{"formula": "zinc-blende HfC", "sg": "F4̄3m", "case": "(1 1 0) facet, 7.1 Å thick layer", "xc": "HSE06@PBE", "electron affinity [eV]": 2.69}
{"formula": "Zn6S2Se3Te", "sg": "Pm", "case": "neutral Zn vacancy (site 1 of 6), 24-atom cell", "xc": "DFT (r2SCAN)", "mean outward shift of the defect site's first shell of neighbours [Å]": -0.102, "largest shift of a host atom [Å]": 0.238}